DFT results

## Cr₅CsSe₈ (space group C2/m, no. 12), at T = 300 K
r2SCAN results
median heat-carrier speed in the most thermally conductive direction: 1.6 km/s
median heat-carrier lifetime in the most thermally conductive direction: 8.7 ps

## LaMnOTe2 (space group C2/m), at 300 K
r2SCAN results
median group velocity of heat-carrying phonons along the direction of lowest thermal conductivity: 1.1 km/s
median lifetime of phonons carrying heat along the worst-conducting direction: 10 ps

## RhGaCa₂O₅ (space group Cmc2₁, no. 36), at T = 300 K
r2SCAN results
median heat-carrier speed in the most thermally conductive direction: 2.7 km/s
median heat-carrier lifetime in the most thermally conductive direction: 3.8 ps

## SrSiN₂ (space group P2₁/c, no. 14), at T = 600 K
r2SCAN results
median group velocity of heat-carrying phonons along the direction of lowest thermal conductivity: 2.0 km/s
median lifetime of phonons carrying heat along the worst-conducting direction: 2.5 ps

## Cu₃SrO₄ (space group Cmmm, no. 65), at T = 600 K
r2SCAN results
median heat-carrier speed in the most thermally conductive direction: 2.8 km/s
median heat-carrier lifetime in the most thermally conductive direction: 1.2 ps

## Ba₂VO₉P₂ (space group C2/c, no. 15), at T = 300 K
r2SCAN+U results
median group velocity of heat-carrying phonons along the direction of lowest thermal conductivity: 1.7 km/s
median lifetime of phonons carrying heat along the worst-conducting direction: 3.9 ps

## hexagonal GST (space group P-3m1, no. 164), at T = 300 K
r2SCAN+rVV10 results
median group velocity of heat-carrying phonons along the direction of lowest thermal conductivity: 0.89 km/s
median lifetime of phonons carrying heat along the worst-conducting direction: 11 ps

## PdMn₂O₆ (space group C2/m, no. 12), at T = 300 K
r2SCAN+U+rVV10 results
median heat-carrier speed in the most thermally conductive direction: 3.8 km/s
median heat-carrier lifetime in the most thermally conductive direction: 21 ps